Computed values

| compound | space group | case | method | remark | result |
|---|---|---|---|---|---|
| Cd$_{4}$Hg$_{4}$S$_{5}$Te$_{3}$ | Pm | Bi incorporated on the Te sublattice (Bi$_\text{Te}$) (site 1 of 3), 1/6 substitution | SCAN+rVV10 | doubtful: the moment doesn't fit the electron count, so bands are partly filled on this k-mesh | M$_{tot}$ per cell 0.651 μB; largest local spin magnetic moment μ$_{spin}$ 0.116 μB |
| MgNiO$_{3}$ | R-3 | neutral antisite Mg on the Ni sublattice (Mg$_\text{Ni}$), cell size N$_{atoms}$ = 40 | EV93 | - | M$_{tot}$ per cell 1.991 μB; largest local spin magnetic moment μ$_{spin}$ 0.213 μB |
| Ba$_{2}$ZrTiO$_{6}$ | Fm-3m | neutral Ti self-interstitial (Ti$_\text{i}$), cell size N$_{atoms}$ = 40 | r²SCAN+D3(BJ)-ATM | doubtful: the moment doesn't fit the electron count, so bands are partly filled on this k-mesh | M$_{tot}$ per cell 3.116 μB; largest local spin magnetic moment μ$_{spin}$ 1.372 μB |
| Cd$_{5}$Zn$_{5}$S$_{8}$Se$_{2}$ | Cm | neutral vacant Zn site (Va$_\text{Zn}$) (site 5 of 5), cell size N$_{atoms}$ = 40 | PBEsol | doubtful: the moment doesn't fit the electron count, so bands are partly filled on this k-mesh | M$_{tot}$ per cell 0.792 μB; largest local spin magnetic moment μ$_{spin}$ 0.121 μB |
| hexagonal La2O3 | P-3m1 | Ti substituting for La, 1 in 18 | r2SCAN | - | M$_{tot}$ per cell 1 μB |
| rhombohedral perovskite potassium niobate | - | Ga incorporated on the Nb sublattice (Ga$_\text{Nb}$), 1/9 substitution | r2SCAN | - | M$_{tot}$ per cell 2 μB; largest local spin magnetic moment μ$_{spin}$ 0.111 μB |
| PtBr$_{2}$I$_{2}$ | Cmmm | Te incorporated on the I sublattice (Te$_\text{I}$), 1/10 substitution | rVV10 | - | M$_{tot}$ per cell 0.997 μB; largest local spin magnetic moment μ$_{spin}$ 0.429 μB |
| Rb$_{2}$CuAuCl$_{2}$Br$_{4}$ | I4/mmm | Se incorporated on the Br sublattice (Se$_\text{Br}$), 1/12 substitution | r2SCAN | - | M$_{tot}$ per cell 1 μB; largest local spin magnetic moment μ$_{spin}$ 0.423 μB |
| CuAu-ordered copper aluminum diselenide | P-4m2 | Zn incorporated on the Cu sublattice (Zn$_\text{Cu}$), 1/8 substitution | r²SCAN+rVV10 | doubtful | M$_{tot}$ per cell 0.926 μB |
| ε-molybdenum trioxide | - | P incorporated on the Mo sublattice (P$_\text{Mo}$), doped with 25% phosphorus | vdW-DF-cx | - | M$_{tot}$ per cell 1 μB; largest local spin magnetic moment μ$_{spin}$ 0.566 μB |
| Rb$_{2}$TeO$_{2}$F$_{4}$ | I4/m | neutral vacant Rb site (Va$_\text{Rb}$), cell size N$_{atoms}$ = 36 | MS0 | - | M$_{tot}$ per cell 1.001 μB; largest local spin magnetic moment μ$_{spin}$ 0.140 μB |
| B$_{3}$N$_{2}$P | C222 | neutral vacant N site (Va$_\text{N}$) (site 1 of 3), cell size N$_{atoms}$ = 72 | PBEsol | - | M$_{tot}$ per cell 0.999 μB; largest local spin magnetic moment μ$_{spin}$ 0.069 μB |